Calculated properties

According to rev-vdW-DF2, RuCp(CO) adsorbed on Ru(0001) has a nearest-neighbor distance from adsorbate Ru to surface Ru of 2.48 Å, a d_min(C–Ru), adsorbate C to surface Ru of 2.11 Å, a d_min(O–Ru), adsorbate O to surface Ru of 2.21 Å, a largest Ru-C bond length inside the adsorbate of 2.27 Å, a maximum C–C bond distance in the adsorbate of 1.44 Å and a carbon–oxygen bond length in the adsorbate of 1.25 Å.
At the DFT-HSE06 level, interstitial O in amorphous In-Ga oxide (In:Ga = 1:5) (at a site where it rests at charge 0 as a peroxide ion, with O bonded to Ga at 1.96 Å, Ga at 1.98 Å, and O bonded to In at 2.06 Å, In at 2.26 Å) (remark: a learned potential made the glass; not checked against measurements, and a related check on crystals missed; a single hole may be bound too weakly; one site in one model) shows a trap depth E_c − E_t (−/0) of 0.98 eV, a trap depth E_c − E_t (2−/−) of 1.81 eV, a trap level E_t − E_v (−/0) of 2.06 eV and a trap level E_t − E_v (2−/−) of 1.22 eV.
At the DFT-r2SCAN level, the point defect Cu_Si in 4H-SiC (lowest formation energy configuration for each q) (remark: not checked against measurements) shows a trap level E_t − E_v (−/0) of 0.97 eV, a pressure coefficient of the (0/-1) transition level relative to the valence band maximum of 3 meV/GPa and a ∂(E_CBM − ε(0/-1))/∂P of 0 meV/GPa.
According to DFT-r2SCAN, an O atom (neighbours Ga at 1.85 Å (which has 4 O), Ga at 1.87 Å (3 O), Zn at 1.95 Å (4 O); 1.81 Å from the defect) at an O vacancy holding one H (charge -1; as H on metal; the missing O was bonded to 2 Ga and 1 Zn; nearest metals Ga at 1.9 Å, Zn at 1.9 Å, Ga at 2.4 Å, Zn at 3.2 Å and Ga at 3.3 Å) in amorphous Ga-Zn oxide (Ga:Zn = 1:1) (remark: not checked against measurements; a learned potential made the glass; metals trap two of the electrons, and in HSE06 such forms are almost never as stable as charge +1; without the cell's charged background, about 0.2 eV higher per unit of positive charge; with the core hole its sign may differ) has an initial-state O 1s core-level binding energy shift relative to the O average in the defect-free film of -0.33 eV and an initial-state oxygen 1s core-electron binding energy minus that of the same atom without the defect of -1.20 eV.
At the optB88-vdW//r2SCAN+rVV10 level, an inhibitor layer of benzoic acid (bound by PhCOOH → C7H5O2* + ½ H2) on clean (110) surface of molybdenum (simulation cell cross-section 1.54 nm²) (remark: r2SCAN+rVV10 missed its lab check on layers' densities and losses) shows a saturation coverage θ_sat (filled until no sites remain or further molecules gain over 2.0 eV less than the first) of 2.0 molecules per nm².
At the r2SCAN+rVV10 level, HF adsorbed on α-cristobalite SiO₂(101) with 4.9 OCH₃ per nm² (undissociated, 0.61 molecules/nm²) shows a q_ads (Bader, net) of -0.04 e and a vacuum energy level shift on adsorption of 0.38 eV.
According to ωB97M-V//ωB97X-D3(BJ), the gas-phase dissociation Si(nPr)F2⁻ → SiF2⁻ + nPr (remark: not checked against measurements) has a 0 K dissociation energy of 3.02 eV.
According to scalar-relativistic ωB97M-V, an isolated neutral Ar–Ti atom pair (lowest-lying state found, unrestricted orbitals) (remark: unlike r2SCAN's) has a number of unpaired electrons (n_α − n_β) at r = 2.8 Å of 2 and a number of unpaired electrons (n_α − n_β) at r = 3 Å of 2.